Within r2SCAN ΔSCF on r2SCAN+rVV10 geometries, an S atom (in C2H5S, which has no bond to the surface; bonded to C) of the adsorbed product of the step OH* + EtSH → SEt* + H2O on hydroxylated (111) surface of MgO with a bridging OH coverage of 13.1 nm⁻² (coverage 1.09 × 10¹⁴ cm⁻²) (remark: its lab check passed, but had no case like this; the product may have lower forms) is found to have a S 2p3/2 BE (vs. E_vac of the adsorbate-free surface, one-point calibration to experiment) of 164.04 eV.
Within r2SCAN with a full core hole, an O atom (neighbours Ga at 1.85 Å (which has 4 O), Ga at 1.94 Å (4 O), Ga at 1.98 Å (4 O); 2.43 Å from the defect) at an O vacancy (charge +2; the missing O was bonded to 2 In and 1 Ga; nearest metals Ga at 2.0 Å, Ga at 2.4 Å, In at 2.4 Å, In at 3.0 Å and Ga at 3.0 Å) in amorphous In-Ga-Zn oxide (In:Ga:Zn = 1:3:2) (remark: such values missed their lab check; a learned potential made the glass; includes a lasting rearrangement of the glass) is found to have an O K-edge XAS onset shift vs. the same atom in the defect-free structure of 0.09 eV and a shift in the center of gravity of the O K-edge absorption relative to the same atom without the defect of -0.49 eV.
adsorbed CH on the Al/Sc-terminated (111) surface of Al3Sc (1.16 nm² surface supercell) was studied in RPBE//rev-vdW-DF2 (remark: not checked against measurements), where its ΔEf per adsorbate at 0.9 nm^-2 vs. CH4(g) and H2(g), mean equals 1.71 eV and its ΔEf per adsorbate at 3.4 nm^-2 vs. CH4(g) and H2(g), mean equals 1.52 eV.
HfO2 with the monoclinic P21/c structure and 6.25% cationic substitution by Ce (epitaxially strained to the (111) plane of the polar phase at +2% biaxial strain, in its own lowest-energy orientation, single Hf30Ce2O64 SQS) was studied in DFT-LDA (remark: not checked against measurements), where its energy referenced to the polar Pca21 film equals -7.4 meV per formula unit.
Within rev-vdW-DF2, Ni(NO) adsorbed on the (111) facet of NiSi2 with Si as the terminating layer is found to have a total net Bader charge summed over the adsorbate atoms of -0.06 e, a work-function difference between the surface with and without the adsorbate, one adsorbate per 1.15 nm² of -0.11 eV and a highest-frequency harmonic mode of the adsorbate of 1783 cm-1.
N(O) in ZnInGaO4 (IGZO) in R3m (ordered model, neutral defect with 1 unpaired electron, O site with 3 Ga and 1 Zn nearest neighbors, defect density 1e20 cm⁻³, orientational average) was studied in HSE06 (partly with r2SCAN force constants) + T-matrix and Boltzmann transport (remark: the same calculation in r2SCAN missed its lab check; leaves out scattering by the defect's spin or reorientation; the real, disordered material conducts heat much less well), where its κph at 300 K for a 20 nm phonon-boundary scattering length equals 5.81 W/(m K), its κph at 300 K for a 100 nm phonon-boundary scattering length equals 10.5 W/(m K) and its κph at 300 K for a 1000 nm phonon-boundary scattering length equals 17.9 W/(m K).
Within ωB97M-V/SMD//B3LYP-D4, Ge-H bond oxidation by H2O2 in water (SiGe cluster model GeH(SiH3)(OH)-H) (3 additional explicit water molecules, 1 M etchant, single-step oxidation) (remark: this method missed its lab check) is found to have a reactant complex (RC) electronic energy relative to infinitely separated reactants of -31.9 kJ/mol and a product complex (PC) electronic energy relative to infinitely separated reactants of -423.2 kJ/mol.
An O vacancy (charge 0; 3.8 Å into the amorphous SiO2 from the interface at the C face (000-1) of 4H-SiC; nearest its centre are Si at 1.4 Å, Si at 1.4 Å and O at 2.4 Å) in a stack of SiO2/4H-SiC (polar faces) was studied in PBEsol on HSE06 geometries (remark: atoms' shifts narrowly missed their lab check; one small model of the interface), where its defect-induced Si 2p XPS binding energy shift in the initial-state approximation, averaged over 2 atoms located 1.4 Å from the center of the defect equals 0.04 eV, its defect-induced O 1s XPS binding energy shift in the initial-state approximation, averaged over 2 atoms located 2.4 Å from the center of the defect equals 0.06 eV, its mean initial-state O 1s core-level shift (CLS) in binding energy due to the defect for 3 atoms at 2.6 Å from its centre (lower in value of 2 inequivalent sets there) equals 0.00 eV, its defect-induced O 1s XPS binding energy shift in the initial-state approximation for the one atom of the higher-valued of 2 types located 2.6 Å from the center of the defect equals 0.04 eV, its defect-induced O 1s core-level binding-energy shift without final-state effects, for an individual atom 3.1 Å from the defect centre equals 0.00 eV and its defect-induced O 1s core-level binding-energy shift without final-state effects, for an individual atom 3.3 Å from the defect centre equals -0.02 eV.
An In atom (bonded to 6 O; 2.44 Å from the defect) at interstitial H (charge -1; as a hydroxyl; nearest metals In at 2.4 Å, In at 2.5 Å, Ga at 2.9 Å, Ga at 2.9 Å and In at 3.1 Å) in amorphous In-Ga-Zn oxide (In:Ga:Zn = 4:2:3) was studied in r²SCAN (remark: such values missed their lab check, which had only other elements; a learned potential made the glass; it may ionize in a larger cell; metals trap two of the electrons, and in HSE06 such forms are almost never as stable as charge +1; includes a lasting rearrangement of the glass), where its ¹¹⁵In C_Q equals 262 MHz and its asymmetry ηQ of the quadrupole coupling tensor equals 0.30.
Within DD-PBE0 on r2SCAN geometries, interstitial Li in amorphous MgSiO3 (EF = Eg/2 above the VBM) (remark: not checked against measurements; a learned potential made the glass) is found to have a lowest-energy charge state of 1 e.
A free-standing 0.79 nm diameter [100] nanowire of Ta (elemental tantalum) in Im-3m (9-atom repeat unit) was studied in r²SCAN (remark: magnetic here, unlike the bulk, perhaps spuriously; functionals differ widely on its moments; its moments gain little, and may vanish with more k-points), where its density of states at the Fermi level equals 1.24 states/(eV atom).
Within r2SCAN+rVV10, the etch step (*Si)3SiH + I(g) → (*Si)3Si• + HI(g) (I• taking H) on Si(111) with a monolayer of H (one on each outermost Si atom) (1.15 nm² supercell) (remark: this method missed its lab check on barriers; semilocal DFT tends to lower or remove radicals' barriers; the product is barely a minimum; the saddle may be that of another motion) is found to have a backward barrier from the surface-bound products of 0.02 eV.
Co migration by the interstitial mechanism in TiN in Fm-3m was studied in PBEsol on r2SCAN geometries (remark: not checked against measurements), where its 3D migration barrier equals 1.12 eV and its highest saddle-point energy along the Co diffusion path relative to bulk Co equals 7.04 eV.
An O atom (of a hydroxyl; neighbours Zn at 2.03 Å (which has 4 O), Zn at 2.11 Å (5 O), In at 2.28 Å (5 O); H at 1.002 Å; 1.0 Å from the defect) at interstitial H (charge +1; as a hydroxyl; nearest metals Zn at 2.4 Å, Zn at 2.5 Å, Zn at 2.7 Å, Ga at 2.9 Å and In at 2.9 Å) in amorphous InGaZnO_x (In/Ga/Zn molar ratio 1/3/6) was studied in r²SCAN (remark: not checked against measurements; a learned potential made the glass; without the cell's charged background, about 0.2 eV higher per unit of positive charge; with the core hole its sign may differ), where its initial-state chemical shift of the O 1s binding energy from its mean in the defect-free film equals 1.02 eV and its initial-state contribution to the O 1s binding energy shift, referenced to the same atom with no defect present equals 1.70 eV.
Fe(i) in wurtzite aluminium nitride (charge q = 0, 2S = 2, n_def = 1×10²⁰ cm⁻³, direction-averaged) was studied in HSE06 (partly with r2SCAN force constants) + T-matrix and Boltzmann transport (remark: the same calculation in r2SCAN missed its lab check; leaves out scattering by the defect's spin or reorientation), where its reduction in lattice thermal conductivity at 300 K equals 58 % and its 1/κ_defective − 1/κ_pristine at 300 K equals 4.1 m K/kW.
dissociative electron attachment to gas-phase AsO2F yielding O⁻ and AsOF was studied in B2GP-PLYP-D3(BJ)//ωB97X-D3(BJ) (remark: not checked against measurements), where its thermochemical onset at 0 K equals 1.21 eV.
Within RPBE, an O guest atom in an interstitial hole of the asymmetric 64° (8 -9 1 12)/(3 2 -5 -18) grain boundary of A3 (hcp) Ru (site ranked 2 of 159 by stability with a machine-learned interatomic potential (1 = most stable), 0.8 solute atoms/nm²) (remark: not checked against measurements) is found to have a solute segregation energy with respect to the most stable solute site in bulk Ru (negative for attraction) of -2.34 eV.
Within HSE06 ΔSCF on r2SCAN+rVV10 geometries, a Cl atom (bonded to Si; accepting an H bond from O) of intact adsorbed Si(nPr)Cl3 on monoclinic HfO2(-111) hydroxylated to 2.3 bridged and 2.3 terminal OH groups/nm² (coverage 0.76 × 10¹⁴ cm⁻²) (remark: its lab check passed, but had no case like this; at best metastable, as a reacted form is lower) is found to have a Cl 2p3/2 BE (vs. E_vac of the adsorbate-free surface, one-point calibration to experiment) of 204.04 eV.
Within PBEsol (partly with r2SCAN force constants) + T-matrix and Boltzmann transport, S(O) in monoclinic gallia (3-fold O site (2 Ga_oct neighbors), q = 0, n_def = 1e20 cm⁻³, isotropic average) (remark: the same calculation in r2SCAN missed its lab check) is found to have a 200 K lattice thermal conductivity of 25.5 W/(m K), a 400 K lattice thermal conductivity of 11.6 W/(m K) and a 600 K lattice thermal conductivity of 7.58 W/(m K).
the Zn(C2H5)2···H pre-reaction complex for gas-phase abstraction leading to Zn(C2H4)(C2H5) + H2 (multiplicity: doublet) was studied in ωB97M-V//ωB97X-D3(BJ) (remark: not checked against measurements), where its ΔH(298 K) relative to separated reactants equals -70.2 kJ/mol.
cyclo[C(CH3)CH2CHCHCHCH] adsorbed on Mo(110) was studied in rev-vdW-DF2, where its total net Bader charge summed over the adsorbate atoms equals -0.97 e, its work-function difference between the surface with and without the adsorbate, one adsorbate per 1.12 nm² equals -0.98 eV and its highest-frequency harmonic mode of the adsorbate equals 3065 cm-1.
Sn_W defect in a free-standing 2H-WSe2 monolayer was studied in HSE (remark: the spin is unsure; such sites, shapes and spins missed their lab check), where its total magnetic moment (spin only) in charge state +1 equals 3 Bohr magnetons and its total magnetic moment (spin only) in charge state 0 equals 2 Bohr magnetons.
Mo(CO)6 adsorbed on β-Si3N4(0001) with Si-H and NH surface densities of 6.0 and 6.0 nm⁻² (1.50 nm² surface unit cell) was studied in r2SCAN+rVV10, where its change in the cell's dipole moment on adsorption (positive if its positive end points outward) equals 0.03 e Å, its zero-point energy correction to the adsorption energy equals 0.01 eV and its harmonic-limit adsorption entropy at 250 °C, 1 bar equals -166 J/(mol K).
the reaction NbCp(CO)4(g) + 2 SiCl4(g) + 29/6 H2(g) → NbSi2(s) + 5/3 CH3CCH(g) + 4 CO(g) + 8 HCl(g) was studied in RPBE//rev-vdW-DF2 (remark: this method missed its lab check, putting depositions too far uphill), where its ΔEel for the reaction equals 9.14 eV, its ΔG_rxn (200 °C, each gas at 1 bar) equals 4.41 eV, its ΔG_rxn (300 °C, each gas at 1 bar) equals 3.46 eV and its ΔG_rxn (400 °C, each gas at 1 bar) equals 2.53 eV.